Simulation summary

compound; case; functional; remark; result
gaseous FCN; name: cyanogen fluoride; ωB97X-D3(BJ); -; "harmonic wavenumber (mode 1 of 4 in ascending order) 501 cm-1; harmonic wavenumber (mode 2 of 4 in ascending order) 501 cm-1; harmonic wavenumber (mode 3 of 4 in ascending order) 1112 cm-1; harmonic wavenumber (mode 4 of 4 in ascending order) 2454 cm-1"
complex of N_Te and an adjacent in-plane V_Te in a free-standing 2H-phase MoTe2 monolayer; -; dielectric-dependent range-separated hybrid r²SCAN; "the defect holds the carrier little better than the perfect sheet does; such values missed their lab check"; "transition level above valence band (-1/-2) 1.98 eV; transition level below conduction band (-1/-2) -0.07 eV; transition level relative to the vacuum level (-1/-2) -3.42 eV"